First-principles data

## the gas-phase reaction In(dmamp)3 → In(dmamp)2 + dmamp, dmamp: 1-dimethylamino-2-methyl-2-propoxo
ωB97M-V//PBE0-D3(BJ) results
remark: not checked against measurements
bond dissociation enthalpy at 298 K: 364.3 kJ/mol
Gibbs energy of reaction at 298 K and 1 bar: 290 kJ/mol
Gibbs energy of reaction at 500 K and 1 bar: 238 kJ/mol
Gibbs energy of reaction at 700 K and 1 bar: 187 kJ/mol

## Cu at the fcc Rh Σ9 (221)[1-10] symmetric tilt GB, 0.87 nm² per solute atom
r2SCAN results
remark: this method missed its lab check
segregation energy from a substitutional site in bulk Rh (negative if bound) (most stable site): -0.13 eV

## TiN [Fm-3m, no. 225], sheared along [1-10] on the (110) plane with hydrostatic pressure held at 4 GPa, remaining stresses relaxed, stress and strain referenced to the hydrostatically compressed crystal
r2SCAN results
volume change (at 1.4% shear strain): 0.0 %
volume change (at 3.5% shear strain): 0.2 %
volume change (at 7% shear strain): 0.8 %
volume change (at 10.5% shear strain): 1.7 %

## atomic S adsorbed on Ru(0001), with a quarter layer of O in hcp hollows (2×2), coverage of 0.99 × 10¹⁴ cm⁻²
rev-vdW-DF2 results
shortest bond from adsorbate S to surface Ru: 2.32 Å

## pseudomorphic Os on bare TiN(100)
rev-vdW-DF2 results
remark: the same calculation in r2SCAN+rVV10 missed its lab check on wetting
energy per atom to add monolayer 1 from the unstrained bulk metal (negative if it wets): 2.26 eV
energy per atom to add monolayer 2 from the unstrained bulk metal: -0.09 eV
energy per atom to add monolayer 3 from the unstrained bulk metal: 0.80 eV
change in surface energy from the first monolayer, against the bulk metal: 4.05 J/m²
binding energy per atom of the first monolayer against free atoms (positive if bound): 6.46 eV

## T-phase (P42/nmc) Hf0.5Zr0.5O2 (101) film with 2 layers of metal ions and vacuum on both sides, Miller indices referred to a 3.6 × 3.6 × 5.2 Å cell, alternating Hf and Zr planes, 4 H2O adsorbed per 45 Å² cell on each surface
r2SCAN+rVV10 results
remark: not checked against measurements
change from the bulk in the spacing between cation layers 1 and 2 (counted from the surface, mean of both faces): 3.9 %

## restructured hydroxylated hexagonal La2O3(0001) carrying OH, following ligand exchange of 5.0 OH nm⁻² for F, periodic surface cell, 1.20 nm² in area
HSE06//r2SCAN+rVV10 results
shift of the vacuum level from the unmodified surface (against the potential deep in the slab): 0.60 eV

## oxygen-deficient tetragonal Hf0.75Zr0.25O2 (P42/nmc), 1.56% of O sites vacant with no charge compensation, zero pressure, one Hf24Zr8O63 SQS
r2SCAN+rVV10 results
mean Born effective charge of Hf: 5.34 e
mean Born effective charge of Zr: 5.09 e
mean Born effective charge of O: -2.68 e

## elementary step SiH2I2* + * → SiH2I* + I* on tetragonal WSi2(112) with Si termination
optB88-vdW//rev-vdW-DF2 results
remark: the same calculation in rev-vdW-DF2 missed its lab check
activation barrier from the adsorbed reactant: 0.21 eV
energy of the transition state relative to the gas-phase reactant: -0.49 eV

## Cu, r2SCAN lattice parameters and atomic positions
HSE06 results
ballistic conductance per area (across the (001) plane): 1.09 ×10¹⁵ S/m²
ballistic conductance per area (across the (110) plane): 1.17 ×10¹⁵ S/m²
ballistic conductance per area (across the (111) plane): 1.13 ×10¹⁵ S/m²

## rock salt-type AlN:Er (4.17% of cations), zero pressure, one Al46Er2N48 SQS
LDA results
remark: the same calculation in r2SCAN+rVV10 missed its lab check
energy relative to the wurtzite phase: 219.3 meV per formula unit

## cluster of 6 Mn atoms on a MoS2 monolayer, most stable configuration found, no reaction with the surface
HSE06+D3(BJ)//r2SCAN+rVV10 results
remark: the same calculation in r2SCAN+rVV10 missed its lab check; rests on an intact structure that is metastable against reacting with the surface
energy to split into adsorbed clusters of 4 and 2 atoms: 1.41 eV

## O-substituted N site in an a-ZrO2 layer stack contacted by TiN(001) electrodes, at interface 1, in the electrode monolayer next to the oxide, with 5 Ti–defect bonds, 8.6×10¹³ cm⁻²
r2SCAN results
remark: one site in one model; not checked against measurements
formation energy at the electrode's Fermi level (against O2 molecules and N2 molecules): -2.21 eV

## amorphous HfOF2, top Hf atom (originally bonded to 6 F) carrying 2 CH3 (the surface has 2 F fewer), periodic surface cell, 1.39 nm² in area
r2SCAN+rVV10 results
remark: one site of one small amorphous model
Bader charge of the Hf atom: 2.66 e
total Bader charge of the ligands: -1.05 e
outward displacement of the Hf atom: -0.16 Å
length of the Hf atom's shortest bond to the surface: 2.02 Å
number of the Hf atom's remaining bonds to the surface: 5

## bare amorphous InGaZnO4, surface O atom (bonded to Ga, and to Mo of the adsorbate; 0.3 Å above the adsorbate-free surface's top heavy atom) beside reacted MoO2Cl2 (split into ClMoO2 (on Ga and O) and Cl (on Zn)), coverage 0.86 per nm²
r2SCAN ΔSCF on r2SCAN+rVV10 geometries results
remark: its lab check passed, but had no case like this; one small patch, and a learned potential made the glass; other products may be lower; less sure, as electrons probably drifted into a level that the hole pulls down
core-level O 1s binding energy (from the vacuum level of the adsorbate-free surface, calibrated to one measured line): 537.95 eV
core-level O 1s binding-energy shift (relative to the substrate's own line): 1.91 eV
final-state (screening) part of the O 1s shift (relative to the substrate's own line): 0.03 eV

## MeSO3H adsorbed on dried amorphous SiO2, with strained, exposed Si and 1.4 free OH per nm², molecular adsorbate, areal density 0.69 nm⁻²
r2SCAN+rVV10 results
remark: this method missed its lab check; one small patch, and a learned potential made the glass; the surface is metastable, as it has a lower form; at best metastable, as a reacted form is lower in r2SCAN+rVV10
adsorption energy (negative if bound): -1.33 eV

## polar orthorhombic (Pca21) HfO2 with Yb on 12.5% of the cation sites and compensating vacancies on 3.12% of the O sites, stress-free, one quasi-random Hf28Yb4O62 cell
r2SCAN+rVV10 results
mean Bader charge of Yb: 2.22 e
mean Bader charge of Hf: 2.72 e
mean Bader charge of O: -1.37 e

## N-transfer step from adsorbed CH3C(N)N to the Co(0001) surface, CH3C(N)N* → CH3CN* + N*
rev-vdW-DF2 results
remark: not checked against measurements
reaction energy (each species adsorbed separately): -0.34 eV

## beta-Si3N4 [P63/m], Si on N's site next to interstitial H, charge -1, spin 1/2, on the N site with 3 Si at a mean 1.74 Å, about C1 symmetry, nucleus: Si with 3 N at 1.77 to 1.78 Å and 1 Si at 2.22 Å, 2.22 Å from the atom with the most spin
r2SCAN on HSE06 geometries results
remark: this charge is never the stable one; the isotropic part lacks core polarization
isotropic ²⁹Si hyperfine coupling a: -388 MHz
axial ²⁹Si hyperfine coupling b (A∥ = a + 2b): -20.1 MHz

## amorphous In-Ga-Zn-O (In:Ga:Zn = 10:1:1), In atom (bonded to 6 O at 2.06 to 2.43 Å), defect-free, melt-quenched sample 1
LAK on r2SCAN geometries results
remark: such values missed their lab check, which had only other elements; a learned potential made the glass
quadrupole coupling C_Q of ¹¹⁵In: -192 MHz

## Zn and Si co-doped wurtzite AlN (8.33% and 8.33% of cation sites, respectively), single-domain (0001) epitaxial film, +3% biaxial strain, alloy modeled by one Al40Zn4Si4N48 SQS
PBEsol results
remark: the same calculation in r2SCAN+rVV10 missed its lab check
piezoelectric constant d33,f of a clamped film (along its normal): 8.10 pm/V

## amorphous In-Ga-Zn-O (In:Ga:Zn = 4:2:3), In atom (with a share of the trapped electrons; neighbours O at 2.09, 2.20, 2.20 and 2.33 Å; nearest metal In at 2.75 Å; 2.15 Å from the defect) at an O vacancy holding one H (charge -1; as H on metal; the missing O was bonded to 3 In; nearest metals In at 1.7 Å, In at 2.1 Å, In at 2.3 Å, Ga at 3.0 Å and Zn at 3.1 Å)
HSE06 on r2SCAN geometries results
remark: such values missed their lab check, which had only other elements; a learned potential made the glass; it may ionize in a larger cell; metals trap two of the electrons, and in HSE06 such forms are almost never as stable as charge +1
quadrupole coupling C_Q of ¹¹⁵In: -229 MHz
field-gradient asymmetry η: 0.39

## HfO2(-111) (monoclinic, hydroxylated, terminal OH 2.3/nm², bridging OH 2.3/nm²), band of the O-H stretch of weakly hydrogen-bonded OH bonded to Hf (the lower in wavenumber of 2 such; one mode per cell) at the reacting site after the step O-H* + HfI4 → O-HfI3* + HI, computational cell 1.3 nm² in area
rev-vdW-DF2 results
remark: the product may have lower forms
mean length of the stretching bonds: 0.979 Å

## the reaction Mo(C6H6)2* + O* → Mo(cyclo[CCHCHCHCHCH])(C6H6)* + OH* on Mo(110)
optB88-vdW//rev-vdW-DF2 results
remark: the same calculation in rev-vdW-DF2 missed its lab check
activation barrier from the separately adsorbed reactants: 1.40 eV

## the aqueous oxidation of the Ge-H bond of GeH2(SiH3)-H (a cluster model of SiGe) by H2O2, 3 further explicit waters, etchant at 1 mol/L, one-step oxidation
B3LYP-D4/C-PCM results
remark: this method missed its lab check; B3LYP-D4 and ωB97M-V disagree, so the saddle may be misplaced; ωB97M-V's barriers for Ge and SiGe are far above those from measured etch rates
Gibbs energy rise at 25 °C (between the two points that set ωB97M-V's barrier): 121.4 kJ/mol

## vapor-phase ligand metathesis of MoI4 with AlH3 giving MoHI3 and AlH2I
PW6B95-D3(BJ)//ωB97X-D3(BJ) results
remark: not checked against measurements
reaction enthalpy at 298 K: -13.7 kJ/mol

## AlN(0001), with NH2 on three in four of the top Al atoms and NH3 on the rest, band of the torsion of NH2 bonded to Al (mixed with the wag of NH2 bonded to Al; the higher in wavenumber of 2 such; one mode per cell), 1.0 nm² cell
PBEsol results
remark: the slab has an unscreened polarization field
harmonic wavenumber: 609 cm-1

## H-covered Si(001)-2×1, reaction AsH3(g) + H* → AsH2* + H2(g) (exchange with a surface group; the two bonds swap partners) at a surface Si atom, 2.36 nm² cell
r2SCAN+rVV10 results
remark: not checked against measurements
activation barrier (from the adsorbed state): 2.04 eV
transition-state energy (relative to the separated reactants): 1.84 eV
reverse barrier (from the adsorbed products): 2.26 eV
overall barrier (largest rise from any state to a later one, desorption included): 2.04 eV

## NMe3 adsorbed on amorphous Al2O3 with 7.2 OH per nm², molecular adsorbate, areal density 0.90 nm⁻²
RPBE-D3//r2SCAN+rVV10 results
remark: not checked against measurements; one small patch, and a learned potential made the glass; the surface is metastable, as it has a lower form
adsorption energy (negative if bound): -1.35 eV

## CuAl2 [I4/mcm, no. 140], isolated [001] nanowire with a diameter of 0.96 nm, made, 24 atoms/cell, cell formula Al16Cu8
PBEsol on rescaled r2SCAN geometries results
remark: not checked against measurements; partly reconstructed from the ideal cut
excess energy over the bulk crystal (0 K): 0.553 eV/atom
excess energy per nominal surface area (0 K): 1.47 J/m²

## aqueous conversion of [Cu(C2H3O2)(H2O)] (linear, singlet, ligand bound by 1 carboxyl O) to [Cu(C2H3O2)(H2O)2] (T-shaped, singlet, ligand bound by 1 carboxyl O), balanced by liquid water; ligand, in any protonation state: acetate
ωB97M-V/SMD//B3LYP-D4 with no outer waters results
remark: not checked against measurements
standard Gibbs energy change at 25 °C: 5.5 kJ/mol

## the gas-phase insertion RhCl(CO)2 + SiCl2 → Rh(SiCl3)(CO)2
ωB97X-D3(BJ) results
reaction entropy at 298 K and 1 bar: -179.8 J/(mol K)
zero-point contribution to the reaction enthalpy: 5.2 kJ/mol